Sc3Cu2In (P4/mmm)
functional: DFT (r2SCAN)
field gradient Vzz (Cu): 1.19 ×10²¹ V/m²
field gradient's asymmetry (Cu): 0.00
quadrupole coupling size (Cu): 6.35 MHz
highest NQR line (Cu): 3.18 MHz
field gradient Vzz (In): -7.17 ×10²¹ V/m²
field gradient's asymmetry (In): 0.00